Computed values

Crystal  System  Method  Remark  Relative change in ideal tensile strength versus bulk loaded along the same direction in the primitive cell [%]
Σ59 (553)[1-10] symmetric tilt grain boundary in fcc Cu  tensile test normal to the boundary, 0 K, zero in-plane strain, 50-site bicrystal, min. width 2.5 Å, GB separation 12 Å  GGA-PBEsol  not checked against measurements  -22.7